{"compound": "wurtzite AlN", "space_group": "P63mc", "system": "complex formed by a lithium-on-aluminum substitution and a calcium-on-aluminum substitution, charge -2, spin 1/2, about Cs symmetry, nucleus: Al with 4 N at 1.83 to 1.90 Å, 1.83 Å from the atom with the most spin, mean of 2 alike", "method": "r2SCAN on HSE06 geometries", "remark": "the isotropic part lacks core polarization", "a_iso(²⁷Al) [MHz]": -30.5, "²⁷Al anisotropic hyperfine constant b (A∥ = a + 2b) [MHz]": 0.61}
{"compound": "YAG (Al5O12Y3)", "system": "cerium-on-yttrium substitution", "method": "HSE06", "remark": "not checked against measurements", "emission FWHM at room temperature for electron capture in charge state +1 [eV]": 0.73}
{"compound": "4H-SiC (P63mc) with Tl on 1.56% of the Si sites (7.6×10²⁰ cm⁻³)", "system": "periodic array of neutral dopants, site beside 4 C (hexagonal), at the undoped r2SCAN lattice, site symmetry 3m, no spin-orbit coupling", "method": "HSE06 on r2SCAN geometries", "remark": "not checked against measurements; another form is close in energy, and other methods may prefer it", "net magnetic moment per dopant [Bohr magnetons]": 1, "local magnetic moment of Tl [Bohr magnetons]": 0.07, "magnetization on the sites adjacent to Tl [Bohr magnetons]": 0.29}
{"compound": "Ga-Zn-O in the amorphous phase (Ga:Zn at. ratio 1:1)", "system": "O atom (bonded to 1 Ga and 2 Zn; 3.11 Å from the defect) at an O vacancy holding two H (charge 0; as two H on metals; the missing O was bonded to 1 Ga and 2 Zn; nearest metals Ga at 1.8 Å, Zn at 2.0 Å, Zn at 2.1 Å, Zn at 2.8 Å and Zn at 3.7 Å)", "method": "LAK on r2SCAN geometries", "remark": "such values missed their lab check; a learned potential made the glass", "¹⁷O quadrupolar coupling constant C_Q [MHz]": 4.93}
{"compound": "zinc-blende SZn", "space_group": "F-43m", "system": "antimony-on-zinc substitution", "method": "HSE06", "emission bandwidth at room temperature for hole capture by a center of charge 0 [eV]": 0.45}
{"compound": "W(110) slab with a p(2×1) array of O adatoms in threefold-coordinated hollows (½ monolayer)", "system": "surface W atom (bonded to H, O and 10 W, and to S of the adsorbate; 1.1 Å below the adsorbate-free surface's top heavy atom) beside reacted EtSH (split into C2H5S (on W) and H (on W)), surface coverage 0.88 nm⁻²", "method": "PBEsol ΔSCF on r2SCAN+rVV10 geometries", "remark": "its lab check passed, but had no case like this; other products may be lower", "W 4f7/2 binding energy (referenced to the Fermi level, calibrated to one measured line) [eV]": 31.66, "W 4f7/2 chemical shift referenced to the substrate's own W 4f7/2 line [eV]": 0.26}
{"compound": "substitutional Zn on an Hf site near the amorphous HfO2/amorphous InGaZn4O7 interface", "system": "site in the amorphous HfO2 film, 1.0 Å off interface 2, CN = 7 (O)", "method": "HSE06", "remark": "one site in one model; a metastable level; includes a wider rearrangement of the stack; involves a charge at which the stack's own anions bond to each other; not converged with the cell's size; this method missed its lab check", "+2/+1 trap level above the valence band edge of amorphous InGaZn4O7 [eV]": 1.75, "E_CBM(a-InGaZn4O7) − ε(+2/+1) [eV]": 0.73, "+2/+1 trap level above the valence band edge of amorphous HfO2 [eV]": 1.74, "E_CBM(a-HfO2) − ε(+2/+1) [eV]": 3.82}
{"compound": "a free-standing (001) film of 6 cation layers cut from polar orthorhombic (Pca21) Hf0.5Zr0.5O2", "system": "polar axis c, Hf and Zr in alternate planes, with 1 × (O replaced by 2 Cl) on each face per 26 Å² cell, faces named by its polarization as cut", "method": "r2SCAN+rVV10", "remark": "not checked against measurements; the film left that phase as it relaxed, and what it became depends on the search", "ECN of cation layer 6 from the P+ surface": 5.4}
{"compound": "Al(C5H7O2)Cl2 adsorbed on Al-terminated NiAl(100)", "system": "acac: acetylacetonate", "method": "optB88-vdW//rev-vdW-DF2", "remark": "the same calculation in rev-vdW-DF2 missed its lab check; an adsorbate has partly split", "adsorption energy (negative values indicate binding) [eV]": -3.69, "formation energy relative to Al(s), CH4(g), H2O(g), HCl(g) and H2(g) [eV]": -3.02}
{"compound": "wurtzite GaN", "space_group": "P63mc", "system": "Ir on Ga's site, charge 0, spin 1, about Cs symmetry, nucleus: Ga with 4 N at 1.94 to 1.97 Å, 3.26 Å from the atom with the most spin", "method": "HSE06", "⁶⁹Ga quadrupole coupling constant [MHz]": 6.47, "η": 0.80, "integrated spin magnetization in the atom's Voronoi volume [electrons]": 0.004, "atomic s spin population ρ_s (PAW sphere) [electrons]": 0.002, "p-projected spin magnetization within the atom's PAW sphere [electrons]": 0.003}
{"compound": "short-circuited RuAl(110)/Hf0.5Zr0.5O2(001)/RuAl(110) capacitor with a ferroelectric Pca2_1 film", "system": "8 cation planes thick, ordered alloy, CsCl-type RuAl strained to fit the film, abrupt single-domain model, polarization counted from cubic fluorite, with 1/2 O added for each outermost cation at its top interface", "method": "TASK on r2SCAN+rVV10 geometries", "remark": "not checked against measurements; such voltages were far off in lab checks, mostly with the wrong sign", "V_built-in (top-electrode minus bottom-electrode electron barrier, zero electric displacement) [V]": 0.00}
{"compound": "OsAl", "space_group": "Pm-3m", "system": "Pt migration by the vacancy mechanism, on Al's site, paired with a vacancy of Al", "method": "optB86b-vdW on r2SCAN geometries", "remark": "not checked against measurements; a lower, disordered structure isn't counted; in the lowest pair an atom of Os has filled the Al vacancy and left its own site empty", "vacancy–solute binding energy, positive for attraction [eV]": 0.67}
{"compound": "amorphous Ga2O3", "system": "one triplet O2 molecule, at one cell's lowest site, centred 2.37 Å from the nearest atom of the undisturbed glass, closest contact O to O 2.39 Å, at rest", "method": "r2SCAN+rVV10", "remark": "a learned potential made the glass; the search can miss sites where the gas takes an electron or reacts", "net Bader charge on the molecule [e]": -0.13, "on-molecule spin as a fraction of the free-molecule spin (S/S_free)": 0.95, "molecular bond length [Å]": 1.228, "maximum displacement d_max of any glass atom [Å]": 0.44, "deformation energy of the glass [eV]": 0.28}
{"compound": "amorphous InGaZnO4 with a low mass density of 5.24 g cm⁻³", "system": "O atom (of those within 4 Å) whose 1s level changes most at an O vacancy (charge 0)", "method": "HSE06 ΔSCF on r2SCAN geometries", "remark": "not checked against measurements; a learned potential made the glass; some sites aren't minima in HSE06; some sites include a lasting rearrangement of the glass", "O 1s BE shift vs. the defect-free film's O mean (average of the 8 sites with 1 In, 1 Ga, and 1 Zn nearest neighbors) [eV]": -0.38}
{"compound": "Na monomer on bare RuAl(110)", "method": "transition-state theory on rev-vdW-DF2", "remark": "the same calculation in r2SCAN+rVV10 missed its lab check on barriers; the prefactor is assumed, and may be tenfold off", "per-path rate constant for hopping in the lowest-barrier direction at 25 °C [s⁻¹]": 7.2e+10}
{"compound": "HfS2 (P-3m1) with Br on 2.08% of the S sites (6.2×10²⁰ cm⁻³)", "system": "bulk layered crystal, periodic array of neutral dopants, at the undoped r2SCAN+rVV10 lattice, no spin-orbit coupling", "method": "r2SCAN on r2SCAN+rVV10 geometries", "remark": "not checked against measurements", "doped-to-undoped band velocity ratio at the Fermi surface, corrected for supercell band folding": 0.96, "Bloch character of the unfolded band at the Fermi energy [%]": 87, "fraction of the band's weight on bromine at the Fermi surface [%]": 0.2, "percentage contribution of the replaced atom to the undoped band at the Fermi level [%]": 0.4}